First-principles data

crystal  symmetry  case  theory  remark  result
WCl3Br + Br⁻ channel of DEA to gaseous WCl3Br2  -  -  B2GP-PLYP-D3(BJ)//ωB97X-D3(BJ)  not checked against measurements  thermochemical onset at 0 K -0.93 eV
Ir  Fm-3m  free-standing (110) slab, 0.27 nm thick,, 2 atomic layers, 300 K, current along [001]  DFT-r2SCAN  not checked against measurements  ballistic conductance per unit width 4.65 G₀/nm; conductance per unit cross-section in the ballistic limit 1.32 ×10¹⁵ S/m²; Sharvin conductance per unit area relative to the bulk value 0.654; fraction of bulk conductivity at the same constant scattering time 0.340
a-Si3N4 with an areal density of 4.3 per nm² for NH2 and 4.3 per nm² for NH  -  reaction N-H* + Ru(C6H6)(chd) → N-Ru(C6H6)(chd·H)* (Ru(C6H6)(chd) = (benzene)(1,3-cyclohexadiene)ruthenium) at a full inhibitor layer of acetylacetone (enol) (bound by Hacac + NH2* → C5H7O2* + NH3; 3.4 per nm²), 1.16 nm² cell, gas at 10 Pa  transition-state theory on HSE06-D3(BJ)//r2SCAN+rVV10  not checked against measurements; from a constrained structure, not a true saddle; its edge-sharing tetrahedra may be unusually reactive; one patch of a glass that a learned potential made; the slab has a lower form; with estimated vibrations  log10(k/s⁻¹) from the adsorbed state at 250 °C -47.7
3C-SiC  F-43m  antimony substitutional on silicon, in the growth that favours it most, with chemical potentials relative to the elements of 0 eV for Sb and -0.59 eV for Si  r2SCAN with HSE06 band edges  not checked against measurements  charge-state +1 formation energy (E_F at the VB maximum) 1.42 eV; formation energy with the Fermi level at midgap 2.53 eV
Si0.5Ge0.5(100) with 19.6 O atoms per nm² adsorbed onto its 2×1 phase of doubly Cl-occupied dimers (one Cl on each atom)  -  removal of one surface atom as GeO(g), 1.23 nm² cell  HSE06//r2SCAN+rVV10  not checked against measurements; a rebuilt layer, which a real surface needn't reach; an upper bound; one random arrangement of the alloy  energy of removal at the most favourable site found, using surface ligands where any are needed 2.57 eV
SiF2(CH3)2* → SiF2CH3* + CH3* on W(110)  -  -  RPBE//rev-vdW-DF2  the saddle is mainly another motion than the bond's breaking  saddle-point energy with respect to the gaseous reactant 1.35 eV
CuCl2(001) slab  -  1.67 nm² cell  HSE06-D3(BJ)//r2SCAN+rVV10  a lower magnetic state may exist  HOMO level of the slab relative to vacuum -7.99 eV; E_LUMO − E_vac of the slab -5.46 eV
[Zn(C2H3N3)(H2O)5]²⁺(aq)  -  octahedral, singlet, ligand bound by 1 ring N, protonated at ring N; ligand, in any protonation state: 1,2,4-triazole  B3LYP-D4/C-PCM with 12 explicit outer waters  -  avg. d(Zn–N_ring) 2.105 Å; average Zn–OH₂ bond length 2.158 Å; no. of H-bonds donated to outer H₂O 11; number of HOH···solute hydrogen bonds from the outer waters 3